First-principles data

[r2SCAN] LaYCu2 (space group Fm-3m), Ni substituting for Cu, 1 in 16: density of electronic states g(E) within roughly 0.4 eV on either side of the Fermi level = 0.751 states/eV per atom
[rev-vdW-DF2] orthorhombic CdCu₂Se₂SnTe₂ (space group Fmm2, #42), As on the Te site, substituted fraction x = 1/8 (remark: doubtful: it includes the strain energy of another functional's geometry): substitutional energy = 0.56 eV
[r2SCAN] AmOBr, sheet (remark: doubtful): vacuum work function = 5.30 eV
[BEEF-vdW] hexagonal intermetallic Nb₂CuZn₃ (space group P6₃/mmc, #194), (101̄0) facet, film thickness 8.7 Å: calculated bandgap = 0.00 eV
[HSE12] W3Mo3RuIr (space group R3): density of electronic states g(E) within roughly 0.4 eV on either side of the Fermi level = 0.686 states/eV per atom
[HSE06] Sn3Si5Ge8 (space group I-4), Al substituting for Si (site 3 of 3), 1 in 10: calculated largest spacing between adjacent energy levels near the Fermi level = 0.822 eV, calculated energy of the lowest unoccupied state relative to the highest occupied state = 0.000 eV
[HSE12s] monoclinic B₃C₂Hf₁₅N₁₀ (space group Cm, #8), widely separated impurity pair: density of electronic states g(E) within roughly 0.4 eV on either side of the Fermi level = 0.182 states/eV per atom
[MACE-MPA-0 (machine-learned potential)] tetragonal intermetallic SrCuIn₃ (space group I4mm, #107), (100) facet, film thickness 4.5 Å: surface energy γ = 0.60 J/m^2
[r2SCAN] tetragonal intermetallic TiNb (space group P4/nmm, #129), (001) facet, film thickness 12.8 Å: density of electronic states g(E) within roughly 0.2 eV on either side of the Fermi level = 1.401 states/eV per atom
[HSE06] orthorhombic AlNaP₂S₆ (space group Fdd2, #43), neutral S vacancy (site 1 of 3), 40-atom supercell, elemental reference states (remark: doubtful: it includes the strain energy of another functional's geometry): defect formation energy = 1.06 eV
[HISS] cristobalite-type GeO₂ (space group P4₁2₁2, #92), Te on the Ge site, substituted fraction x = 1/8: calculated largest spacing between adjacent energy levels near the Fermi level = 5.168 eV, calculated energy of the lowest unoccupied state relative to the highest occupied state = 5.168 eV; vs lab value: undoped GeO2 (amorphous): optical gap 5.6 eV (absorption edge, fused glass)
[PBEsol] Au8ZnAl2 (space group P-1), (001) surface, 13.2 Å film: vacuum work function = 4.92 eV